{"compound": "potassium tantalum oxide", "space_group": "Pm-3m, #221", "system": "cubic perovskite, [111] uniaxial-stress tensile loading, transverse and shear stresses relaxed", "method": "RPBE", "remark": "not checked against measurements; in r2SCAN an instability sets in before the peak", "engineering strain at the peak of the tensile stress–strain curve [%]": 47.5}
{"compound": "amorphous indium zinc oxide with an atomic In:Zn ratio of 1:5", "system": "Zn atom (bonded to 5 O at 1.98 to 2.23 Å), sample 5, generated by quenching, no defect introduced", "method": "HSE06 on r2SCAN geometries", "remark": "such values missed their lab check; a learned potential made the glass", "C_Q (e²qQ/h) of ⁶⁷Zn [MHz]": 13.7}
{"compound": "substrate-free graphene", "system": "one impact of a neutral 25 eV F atom, incidence: normal, impact parameters: 1.10 Å and 1.11 Å (two first-layer C atoms), slab temperature: 0 K, depth origin: topmost host atom, positive downward", "method": "r2SCAN molecular dynamics", "remark": "one trajectory, not a mean", "rise in potential energy 145.5 fs into the simulation [eV]": 9.10}
{"compound": "bare (0001)-oriented ruthenium surface", "system": "ordered monolayer of the carboxylic acid C8H8O2 (R-COOH → RCOO* + ½ H2, R = benzyl)", "method": "optB88-vdW on rev-vdW-DF2 geometries", "remark": "this kind of calculation missed its lab check", "coverage Γ of lowest E per molecule (tested at 3.17, 3.97 and 4.54) [molecules/nm²]": 3.97}
{"compound": "elementary step Pt(CH3)(cod)(ads) → Pt(CH3)(ads) + cod(ads) on Pt(111)", "system": "cod: 1,5-cyclooctadiene", "method": "RPBE//rev-vdW-DF2", "forward barrier Ea,fwd, referenced to the adsorbed reactant [eV]": 0.92}
{"compound": "zinc-blende gallium(III) arsenide", "system": "Be_Ga–S_As, charge 0, atom: S with 1 Be at 2.29 Å and 3 Ga at 2.47 Å, part of the defect", "method": "r²SCAN", "S Bader charge q (ground state) [e]": -1.02}
{"compound": "hydroxylated wurtzite ZnO(0001), with 5.6 bridging OH per nm²", "system": "reaction O-H* + O-ZnCl* → (O)2Zn* + HCl (later ligand exchange; following O-H* + ZnCl2 → O-ZnCl* + HCl; the grafted Zn is bonded to one O and one OH of the surface), computational cell spanning 1.08 nm^2", "method": "rev-vdW-DF2//r2SCAN+rVV10", "remark": "r2SCAN+rVV10 missed its lab check on barriers; the polar slab has an unscreened field; the saddle may be that of another motion", "activation energy Ea [eV]": 2.35, "E(TS) − E(adsorbed products) [eV]": 0.11, "overall kinetic barrier (largest E_later − E_earlier over all pairs of states, counting desorption) [eV]": 2.61}
{"compound": "AlAs:S (F-43m, N_S = 6.8×10²⁰ cm⁻³, 3.12% of As sites)", "system": "without spin-orbit coupling, periodic arrangement of neutral dopant atoms, undoped bulk r2SCAN cell dimensions", "method": "HSE06 on r2SCAN geometries", "remark": "not checked against measurements", "carrier group velocity at the Fermi surface divided by that of the pristine host band, corrected for the array's zone folding": 1, "Bloch character of the unfolded band at the Fermi energy [%]": 92, "relative S weight in the band's Fermi-surface states [%]": 3.9, "band weight on replaced host atom (undoped, at FS) [%]": 1.3}
{"compound": "amorphous indium gallium oxide with an atomic In:Ga ratio of 1:2", "system": "In atom (bonded to 5 O and 1 H; to 5 O without the defect; 2.05 Å from the defect) at an O vacancy holding one H (charge +1; as H on metal; the missing O was bonded to 1 In and 2 Ga; nearest metals Ga at 1.8 Å, Ga at 1.9 Å, In at 2.1 Å, Ga at 3.0 Å and Ga at 3.3 Å)", "method": "r²SCAN", "remark": "not checked against measurements; a learned potential made the glass; without the cell's charged background, about 0.2 eV higher per unit of positive charge; with the core hole its sign may differ", "initial-state In 1s core-level shift (CLS) from the mean In binding energy in the defect-free film [eV]": 0.81, "defect-induced initial-state shift in the In 1s binding energy of the same atom [eV]": 0.53}
{"compound": "AbA–BcB–CaC–BcB–CaC–BcB-stacked 6-layer WS2 slab", "system": "registry given bottom first, anions in caps", "method": "r2SCAN+rVV10", "remark": "not checked against measurements", "wavefunction weight on layer 6 from the bottom at the valence band edge Ev [%]": 4, "conduction band edge Ec at 0.53 of the Γ–K distance from the zone center, relative to the vacuum level on the upper side [eV]": -4.052, "proportion of the conduction-band-edge state localised in layer 1 from the bottom [%]": 13, "proportion of the conduction-band-edge state localised in layer 2 from the bottom [%]": 23, "proportion of the conduction-band-edge state localised in layer 3 from the bottom [%]": 22, "proportion of the conduction-band-edge state localised in layer 4 from the bottom [%]": 26}
{"compound": "amorphous indium gallium oxide with an atomic In:Ga ratio of 2:1", "system": "O atom (bonded to 2 In and 1 Ga; 2.60 Å from the defect) at an O vacancy holding one H (charge -1; as H on metal; the missing O was bonded to 2 In and 1 Ga; nearest metals Ga at 1.6 Å, In at 1.9 Å, In at 2.4 Å, In at 3.1 Å and Ga at 3.1 Å)", "method": "r²SCAN", "remark": "not checked against measurements; a learned potential made the glass; metals trap two of the electrons, and in HSE06 such forms are almost never as stable as charge +1; without the cell's charged background, about 0.2 eV higher per unit of positive charge; with the core hole its sign may differ", "initial-state O 1s core-level shift (CLS) from the mean O binding energy in the defect-free film [eV]": -0.69, "defect-induced initial-state shift in the O 1s binding energy of the same atom [eV]": -0.14}
{"compound": "a shorted capacitor of wurtzite Al0.75Y0.25N (0001) between C-ended TaC(111) electrodes", "system": "8 cation planes thick, ordered alloy with zigzag chains of the rarer cation, rock-salt TaC strained to fit the film, abrupt single-domain model, planes counted from the interface that the polarization points away from", "method": "r2SCAN+rVV10", "remark": "not checked against measurements; the electrode is strained by up to 6.2%", "cation–anion polar displacement along the film normal in cation plane 7 [Å]": 0.58, "cation–anion polar displacement along the film normal in cation plane 8 [Å]": 0.61}